First-principles data

Within transition-state theory on HSE06-D3(BJ)//r2SCAN+rVV10, bis(ethylcyclopentadienyl)ruthenium adsorbed on a full inhibitor layer of benzoic acid (bound by PhCOOH + OH* → C7H5O2* + H2O; 0.7 per nm²) on methylated amorphous SiO2 (a model of SiOCH), with 2.8 Si-CH3 and 1.4 OH per nm² (1.45 nm² cell, gas at 10 Pa) (remark: not checked against measurements; one patch of a glass that a learned potential made; the slab may have a lower form; with estimated vibrations) is found to have a log10 of the equilibrium fractional coverage of the molecular (non-dissociated) precursor state at 250 °C, ignoring its reactions of -6.3.